{"formula": "MgZn6S6Se", "sg": "R3m", "case": "(0001) biaxial strain, ε = -2%", "xc": "r²SCAN", "hole effective mass (harmonic mean over directions) [mₑ]": 0.457, "strain-induced change in total energy [meV atom⁻¹]": 8.110, "mean in-plane normal stress in the tension-positive convention [GPa]": -3.160}
{"formula": "Pt3SSe5", "sg": "P31m", "case": "uniaxially strained by +0.5% along [11-20]", "xc": "CHGNet 0.3.0+D3(BJ) (machine-learned potential)", "remark": "doubtful: it relaxed to a cell whose proportions differ from the given one's by over 8%", "V/N [Å3/atom]": 19}